DFT results

Within r²SCAN+rVV10 on rev-vdW-DF2 geometries, an ordered monolayer of the phosphonic acid C2H7O3P (R-PO(OH)2 → RPO3H* + ½ H2, R = ethyl) on bare (110) surface of RuAl (molecular coverage 3.19 nm⁻², 2 per periodic cell) (remark: this kind of calculation missed its lab check; r2SCAN+rVV10's magnetism here may be an artefact; such changes were mostly too negative) is found to have a change in work function on coating of -1.52 eV.

An ordered monolayer of the sulfonic acid C4H10O3S (R-SO3H → RSO3* + H*, R = butyl, H* on a surface anion) on bare (10-10) surface of GaN (molecular coverage 3.04 nm⁻², 1 per periodic cell) was studied in optB88-vdW on rev-vdW-DF2 geometries (remark: this kind of calculation missed its lab check; such changes were mostly too negative), where its change in work function on coating (the step in the vacuum level, with no band bending) equals -0.22 eV.

An ordered monolayer of the carboxylic acid C12H24O3 (R-COOH → RCOO* + H*, R = 11-hydroxyundecyl, H* on a surface anion) on wurtzite ZnO, clean (10-10) surface (molecular coverage 2.98 nm⁻², 1 per periodic cell) was studied in optB88-vdW on rev-vdW-DF2 geometries (remark: this kind of calculation missed its lab check; such changes were mostly too negative), where its change in work function on coating (the step in the vacuum level, with no band bending) equals -0.69 eV.